Calculated properties

1. TaNbMo2Ir4Si4 (Pm), (001) in-plane biaxial strain of -2.4%, no out-of-plane cell relaxation: GGA-PBEsol density of states within about 0.4 eV of the Fermi level 0.516 states/eV per atom, spin polarisation near the Fermi level 0.43 %, largest spin moment on one atom 0.135 μB, mean in-plane stress, positive in tension -16.73 GPa
2. TiMo3Se4Te4 (P3m1): LDA density of states within about 0.4 eV of the Fermi level 0.321 states/eV per atom